When a Rh atom occupying a Zn lattice site (RhZn) in wurtzite ZnO (P6$_3$mc) (charge +2, spin 1/2, about Cs symmetry, nucleus: Zn with 4 O at 1.94 to 2.06 Å, 3.42 Å from the atom with the most spin, mean of 2 alike) is calculated with PBEsol on HSE06 geometries (remark: the isotropic part lacks core polarization), the a$_{iso}$(⁶⁷Zn) is 5.78 MHz and the axial hyperfine parameter b(⁶⁷Zn) (where A∥ = a + 2b) is 1.07 MHz.